Computed values

r2SCAN+rVV10 predicts that wurtzite-type GaN with indium substituted on 4.17% of the cation sites (fully relaxed Ga46In2N48 supercell, one special quasi-random structure) (remark: not checked against measurements) has a longitudinal bulk acoustic wave velocity along the c axis, open circuit of 8.03 km/s.

r²SCAN gives wurtzite-type Al0.67Sc0.33N with lutetium substituted on 4.17% of the cation sites (fully relaxed Al30Sc16Lu2N48 supercell, one special quasi-random structure) a longitudinal bulk acoustic wave velocity along the c axis, open circuit of 8.20 km/s.

r2SCAN+rVV10 predicts that Al0.67Sc0.33N (wurtzite), Mg content 4.17% and Ti content 4.17% of cation sites (fully relaxed Al28Sc16Ti2Mg2N48 supercell, one special quasi-random structure) has a longitudinal bulk acoustic wave velocity along the c axis, open circuit of 8.53 km/s.

r2SCAN+rVV10 predicts that wurtzite GaN with Zn on 8.33% of the cation sites and Ti on 8.33% of the cation sites ((0001) film at 0% biaxial strain, one quasi-random Ga40Zn4Ti4N48 cell) (remark: not checked against measurements) has a longitudinal bulk acoustic wave velocity along the c axis, open circuit of 7.84 km/s.